Computed values

* Au₂Cu₃InSn₆ (Cm), neutral Sn vacancy (V(Sn)) (next to 2 Au, 3 Cu, 1 In and 3 Sn), 36-atom cell: HSEsol mean density of states in a window of roughly ±0.4 eV centred on EF 0.324 states/eV per atom
* CoFe₂, slab model of the (001) surface, about 12 Å thick ({110} on the underlying cubic axes), with Mn for the outermost Fe: PBEsol computed E_gap 0.0 eV
* tricalcium dinitride (Ca₃N₂) (C2/m), (100) surface plane, 12.1 Å film: PET-MAD-S 1.6 (machine-learned potential) surface energy 0.9 J/m2
* D019 SnTi₃ (P6₃/mmc), Pt replacing Sn (Pt(Sn)), 1 in 6: SevenNet-l3i5 (machine-learned potential) ΔE_sub -0.7 eV
* MoIr2Al (P4/mmm): HISS mean density of states in a window of roughly ±0.2 eV centred on EF 0.178 states/eV per atom, mean Fermi velocity ⟨vF⟩ 10.78 10⁵ m/s
* ZrRuAl (P31m), neutral Zr-on-Al antisite, 27-atom cell: BEEF-vdW mean density of states in a window of roughly ±0.4 eV centred on EF 0.677 states/eV per atom
* AsCa₂MgP(110) surface (Cmc2₁), 12.2 Å film: PET-MAD-S 1.6+D3(BJ) (machine-learned potential) surface energy 1.4 J/m2
* NbO₈ScSi₂ (I-4), neutral interstitial F (Fᵢ), 48-atom cell: r²SCAN50 (remark: doubtful) computed max. energy gap near EF 6.081 eV
* S₈Sn₃Ti (P3m1), neutral S vacancy (V(S)) (site 1 of 8), 48-atom cell: r²SCAN+D3(BJ) average displacement of first-nearest-neighbor atoms away from the defect site 0.300 Å, largest displacement of a host atom 0.303 Å
* BaGa₂Se₂Te₂ (Cccm), neutral Ba vacancy (V(Ba)), 42-atom cell, from the pure elements: GAM (remark: doubtful: it includes the strain energy of another functional's geometry) E_form 5.1 eV
* CdS₃Sn₂ (Imm2), 2D form, 1 layer: rVV10 cleaving energy 0.5 J/m2
* alpha′-Ag3In (Pm-3m): PBEsol mean density of states in a window of roughly ±0.4 eV centred on EF 0.291 states/eV per atom
* wurtzite InAs (P63mc), Cr substituting for In, 1 in 18: vdW-DF2 (remark: doubtful: the moment doesn't fit the electron count, so bands are partly filled on this k-mesh) total magnetization of the cell 2.75 μB, largest local spin magnetic moment μ_spin 2.790 μB
* Zr4CN3 (P-3m1), (11-20) surface, 6.4 Å film: HISS (remark: doubtful: it includes the strain energy of another functional's geometry) surface energy 2.8 J/m2
* SrHgSn (Cmc21), neutral Hg vacancy, 24-atom cell, from the pure elements: PET-MAD-S 1.6 (machine-learned potential) E_form 1.2 eV
* Ag₅BaZn₂ (Immm): N12 mean density of states in a window of roughly ±0.2 eV centred on EF 0.425 states/eV per atom
* iron pernitride (FeN₂) (Pnnm), Ni replacing Fe (Ni(Fe)), 1 in 8: PET-OMat-S (machine-learned potential) ΔE_sub 0.4 eV
* PdTa(110) surface (P4/nmm), 9.3 Å film: MGGAC computed E_gap 0.0 eV
* Al₂Ga₂InN₅(110) surface (I4mm), 4.3 Å film: HSE06 ionization potential 4.8 eV
* BiSb₃Y₄ (I4/mmm): HSE06 computed E_gap 0.0 eV
* MgN₂Ti(11-20) surface (R-3m), 7.5 Å film: r²SCAN+D3(BJ)-ATM surface energy 3.0 J/m2
* Al₂NP (P3m1), Sn replacing P (Sn(P)) (site 2 of 2), 1 in 8: N12 (remark: doubtful) total magnetization of the cell 0.004 μB, largest local spin magnetic moment μ_spin 0.000 μB
* cubic perovskite strontium ferrate(IV) (Pm-3m), Ir replacing Sr (Ir(Sr)), 1 in 8: PBEsol+DMFT largest persistent d-electron local moment in the paramagnet 4.380 μB, highest instantaneous on-site magnetic moment of the d electrons 4.450 μB
* As₂Ga₃Sb(10-10) surface (P31m), 12.3 Å film: HSE06 E_vac − E_CBM 3.7 eV